Computed values

Heusler TiRu2Al in Fm-3m, (110) surface, 12.8 Å film / r2SCAN+SOC / work function 4.61 eV
tetragonal ZrNbCN in No. 123 / PBEsol / near-Fermi-level density of states (DOS, window half-width ≈ 0.4 eV) 0.378 states/eV per atom